Computed values

B2GP-PLYP-D3(BJ)//ωB97X-D3(BJ) gives the gas-phase dissociation GaMe(NH2)2 → Ga(NH2)2 + CH3 (remark: not checked against measurements) an energy required to break the bond at T = 0 K of 3.32 eV.

rev-vdW-DF2 gives CH3N on Ni-terminated delta-Ni2Si(100) (axes b < a < c) a d_min(N–Si), adsorbate N to surface Si of 1.75 Å, a d_min(N–Ni), adsorbate N to surface Ni of 1.91 Å, a C–H bond distance in the adsorbate of 1.10 Å and a C–N bond distance in the adsorbate of 1.46 Å.

PBE0-D3(BJ)//ωB97X-D3(BJ) gives gaseous Co(allyl)(CO) (name: (allyl)(carbonyl)cobalt) (remark: not checked against measurements) a vertical ionization potential of 7.08 eV, an adiabatic ionization energy of 6.92 eV, an electron affinity (vertical) of 0.48 eV and an EA_ad of 0.99 eV.

transition-state theory on r²SCAN+rVV10 gives the reaction C4H12NOSi* + H2O → C4H13NOSi + OH* at a full inhibitor layer of bis(dimethylamino)dimethylsilane (bound by SiMe2(NMe2)2 + H* → SiC4H12N* + C2H7N; 1.8 per nm²) on amorphous Al2O3 with 7.2 OH per 100 Å² of surface (1.11 nm² cell, gas at 10 Pa) (remark: this method missed its lab check on layers' densities and losses; one patch of a glass that a learned potential made; the slab has a lower form) a base-10 logarithm of the per-site net rate in s⁻¹ at 150 °C, assuming no competing reactions of -4.0, a base-10 logarithm of the per-site net rate in s⁻¹ at 250 °C, assuming no competing reactions of -2.5, a base-10 logarithm of the per-site net rate in s⁻¹ at 350 °C, assuming no competing reactions of -2.0 and a base-10 logarithm of the per-site net rate in s⁻¹ at 450 °C, assuming no competing reactions of -1.6.

rev-vdW-DF2 gives the step Zn(acac)_ad → Zn_ad + acac_ad on the Ir(111) slab (acac: acetylacetonate) (remark: this method missed its lab check) a forward barrier Ea,fwd, referenced to the adsorbed reactant of 0.64 eV.

r²SCAN on HSE06 geometries gives a N-on-O substitution in zinc oxide (charge +1, spin 1, about C1 symmetry, nucleus: N with 4 Zn at 2.01 to 2.25 Å, part of the defect and with the most spin) (remark: this charge is never the stable one; in a test radical the isotropic part was over 25% off the all-electron value) a ¹⁴N Fermi contact hyperfine constant of 35.0 MHz and a dipolar hyperfine coupling T of ¹⁴N (A∥ = A_iso + 2T) of -14.5 MHz.

rev-vdW-DF2 predicts that breakdown of COH already adsorbed on Si-terminated NiSi2(111) into OH* and adsorbed C (remark: not checked against measurements) has a reaction energy with each species adsorbed separately of -0.82 eV.

scalar-relativistic MP2 predicts that an isolated neutral Na–Ni atom pair (lowest electronic state found, classical scattering by the repulsive part of the potential, by centre-of-mass energy) (remark: not checked against measurements; less sure, as one determinant describes the pair poorly) has a transport cross section at 100 eV of 2.67 Å², a transport cross section at 300 eV of 1.55 Å², a transport cross section at 1000 eV of 0.729 Å² and a transport cross section at 3000 eV of 0.338 Å².

r²SCAN predicts that the nitrogen-on-oxygen substitutional defect in amorphous indium-gallium-zinc oxide (In:Ga:Zn molar ratio of 1:1:4) (at an O site originally bonded to Zn at 1.99 Å, Zn at 2.03 Å, Zn at 2.04 Å, Zn at 2.09 Å, Fermi level at the conduction band minimum, against ½N2 and ½O2) (remark: a learned potential made the glass; not checked against measurements, and a related check on crystals missed; one site in one model) has a formation energy of the defect in the +1 charge state of 5.44 eV and a formation energy of the defect in the -1 charge state of 3.80 eV.

r²SCAN+rVV10 predicts that an antiparallel bilayer of BN in Ab Cb stacking (sites lettered from the bottom, anions in capitals) (remark: not checked against measurements) has an energy relative to Ab Ba stacking of 3.91 meV per unit cell.

GGA-PBEsol gives anatase TiO2 with 2 Sc for Ti and 1 O vacancy in 16 formula units (lowest arrangement found, stress-free, space group Pm, the ideal anatase cell's axes a ≤ b) (remark: the same calculation in PBEsol on the r2SCAN+rVV10 structure missed its lab check) an ion-clamped dielectric constant in the a direction of 6.33, an optical dielectric constant along the b axis of 6.03 and a c-axis electronic dielectric constant of 5.77.

r²SCAN+SOC + Boltzmann transport with a constant relaxation time gives LuB2C [Pbam] (r2SCAN structure, axes c < a < b) (remark: the same calculation in r2SCAN missed its lab check on Hall coefficients for a constant mean free path; so anisotropic that a polycrystal's value can lie far from the mean) a 295 K ordinary Hall coeff. (low field, B along a, − for electrons, + for holes) of -1.27 ×10⁻¹⁰ m³/C, a weak-field ordinary Hall coefficient at 295 K with the magnetic field along the b axis of 2.18 ×10⁻¹⁰ m³/C, a 295 K low-field ordinary Hall coefficient (B along c, electrons negative, holes positive) of 3.64 ×10⁻¹⁰ m³/C and a low-field ordinary Hall constant at 295 K, averaged over field directions (positive if hole-like) of 1.52 ×10⁻¹⁰ m³/C.